Formula	Space group	Theory	Result
Sc8TeSe7	C2/m	r²SCAN	average distance from Te to its 6 nearest neighbors 2.873 Å; average distance from Se to its 6 nearest neighbors 2.755 Å
Mg5S3TeSe	Imm2	HSE06	average distance from Te to its 6 nearest neighbors 2.843 Å
BaCa4Te5	C2/m	HSE06	average distance from Te to its 6 nearest neighbors 3.262 Å
CaPb2SnTeS3	Pm	r²SCAN	average distance from Te to its 6 nearest neighbors 3.148 Å; average distance from S to its 6 nearest neighbors 3.002 Å
PbCdSn2Te3Se	Pmmm	GGA-PBEsol	average distance from Te to its 6 nearest neighbors 3.116 Å
MgPb3TeS2Se	P1	GGA-PBEsol	average distance from Te to its 6 nearest neighbors 3.069 Å
Pb8Se3TeS4	Pm	r²SCAN	average distance from Te to its 6 nearest neighbors 3.153 Å; average distance from S to its 6 nearest neighbors 3.034 Å
Sn5CdTe3Se3	P1	r²SCAN	average distance from Te to its 6 nearest neighbors 3.209 Å